DFT results

hexagonal Y2BiSc3O9 (P63cm, hexagonal) / DFT-r2SCAN / bulk modulus: 153 GPa
tetragonal RhTaO4 (I41md, tetragonal) / DFT-r2SCAN / bulk modulus: 249 GPa
rhombohedral PbHf(BO3)2 (R-3, rhombohedral) / DFT-r2SCAN / bulk modulus: 116 GPa
PbZr(AsO4)2 (I-4) / DFT-r2SCAN / bulk modulus: 152 GPa
cubic BaDyS2 (Fd-3m, cubic) / DFT-PBEsol / bulk modulus: 73 GPa
trigonal La4PtO5 (P-3m1, trigonal) / DFT-r2SCAN / bulk modulus: 112 GPa
tetragonal ThMgAsN (P4/nmm, tetragonal) / DFT-r2SCAN / bulk modulus: 77 GPa
rhombohedral Ba4Ti3GeO12 (R3m, rhombohedral) / DFT-r2SCAN / bulk modulus: 129 GPa
TiRe2Al (Fm-3m) / DFT-r2SCAN / bulk modulus: 237 GPa
rhombohedral RbTlBaCr2O8 (R3m, rhombohedral) / r²SCAN+rVV10 / bulk modulus: 46 GPa
Gd3B2N3 (Cmmm) / DFT-r2SCAN / bulk modulus: 168 GPa
cubic TiAu2Cd (Fm-3m, cubic) / DFT-PBEsol / bulk modulus: 147 GPa
monoclinic SiB3N3H4 (P21/c, monoclinic) / r²SCAN+rVV10 / bulk modulus: 65 GPa
Li2SrGeO4 (Pmn21) / DFT-r2SCAN / bulk modulus: 85 GPa
monoclinic CaSbO2I (P21/m, monoclinic) / r²SCAN+rVV10 / bulk modulus: 51 GPa
tetragonal Cs2HgI2F2 (I4/mmm, tetragonal) / r²SCAN+rVV10 / bulk modulus: 20 GPa
monoclinic PbSn4SiO4(PO4)2 (Cc, monoclinic) / r²SCAN+rVV10 / bulk modulus: 20 GPa
rhombohedral AcBO3 (R3m, rhombohedral) / DFT-r2SCAN / bulk modulus: 84 GPa
rhombohedral LaZnAsO (R-3m, rhombohedral) / DFT-r2SCAN / bulk modulus: 90 GPa
Nd2Hf2O7 (Fd-3m) / DFT-r2SCAN / bulk modulus: 181 GPa
orthorhombic SrCaTi2O6 (Ama2, orthorhombic), spin-unpolarized / r²SCAN+rVV10 / bulk modulus: 163 GPa
monoclinic Na2Sr2Ti4VSi2O16(PO4) (C2, monoclinic) / DFT-r2SCAN / bulk modulus: 106 GPa
tetragonal NaTbMo2O8 (I-4, tetragonal) / DFT-r2SCAN / bulk modulus: 86 GPa
trigonal MgNiF6 (P312, trigonal) / r²SCAN+U / bulk modulus: 76 GPa